First-principles data

With PBEsol, we obtain for Nb4VIr5 (P4/mmm, no. 123) a V/N of 15.1 Å³/atom. With PBEsol, we obtain for Hf3CoGe2 (Pnma) an electronic density of states near the Fermi level (within about 0.4 eV) of 0.643 states/eV per atom. With HSE06, we obtain for a neutral O vacancy in K2LaO6I (Fm-3m) (40-atom cell) a calculated largest energy gap near the Fermi level of 2.974 eV and a calculated ε(lowest unoccupied) − ε(highest occupied) of 2.974 eV. Calculations on Sr2Ta5O9 (P4/mmm, no. 123) with LDA yield an electronic density of states near the Fermi level (within about 0.4 eV) of 0.194 states/eV per atom. With HSE06, we obtain for a lead-for-cobalt substitution in C15 TiCo2 (Fd-3m, no. 227) (site fraction 1/16) a spin polarization P close to the Fermi level of -3.69 %, a total spin magnetic moment of the cell of 12.34 Bohr magnetons and a maximum local spin moment of 2.061 Bohr magnetons. Calculations on Pt5Ni4 (I4/mmm) with MEAM (force field) yield a V/N of 13.3 Å³/atom. With SG4, we obtain for Ni9SiSb2 (P4/mmm) an electronic density of states near the Fermi level (within about 0.4 eV) of 0.700 states/eV per atom. With PET-OMat-S (machine-learned potential), we obtain for Ti2CoGe (Pmc21, no. 26) a bulk modulus of 142 GPa. Calculations on L10 TaIr with optB86b-vdW yield an electronic density of states near the Fermi level (within about 0.2 eV) of 0.734 states/eV per atom and an average Fermi velocity of 6.385 10⁵ m/s. With MGGAC, we obtain for Sc2SnO2 (I4/mmm, no. 139) an electronic density of states near the Fermi level (within about 0.4 eV) of 0.115 states/eV per atom. Calculations on a BaTaSe3(10-10) slab (P63/mmc, no. 194) (film 18.4 angstroms in thickness) with GAM yield a calculated band gap of 0.00 eV. Calculations on a sulfur-for-selenium substitution in Sn3SeTe2 (P-3m1, no. 164) (site fraction 1/4) with LDA (remark: doubtful: the cells may differ in a second way, such as a distortion that only some of them made, so their differences needn't come from the stated change) yield a calculated ε(lowest unoccupied) − ε(highest occupied) of 0.152 eV. With HSE06, we obtain for an IrPdZnSn(100) slab (I-4m2, no. 119) (film 8.3 angstroms in thickness) a calculated band gap of 0.00 eV. Calculations on a neutral C interstitial in Ba5InAl5 (P-6m2) (33-atom cell) with r2SCAN yield a maximum host-atom displacement of 0.356 Å. With r2SCAN, we obtain for the (110) surface of Ca3CuN2O (P4/mmm) (4.9 Å film) an electronic density of states near the Fermi level (within about 0.2 eV) of 0.746 states/eV per atom. Calculations on BaSn2Te3 (Pmc21) with r2SCAN yield a V/N of 36.3 Å³/atom.